DFT results

1. stannite Cu2ZnGeSe4 (space group I-42m): HSE computed HOMO-LUMO energy gap ΔE_HL 0.846 eV
2. Ta6AlGe (space group Pm-3): r2SCAN+SOC density of states within about 0.4 eV of the Fermi energy 1.011 states/eV per atom
3. monoclinic Sb₂SSe₂ (space group Cm): LDA modulus of rigidity (Hill average) 30.87 GPa, Young's modulus E in the Hill approximation 76.48 GPa, Poisson's ratio (Hill) 0.239
4. orthorhombic CoSmSi₃ (space group Fmm2), V_Sm×, 30-site supercell: GGA-PBEsol average outward breathing displacement of the defect's nearest neighbours -0.051 angstrom, maximum displacement of a host atom from its unrelaxed position 0.161 angstrom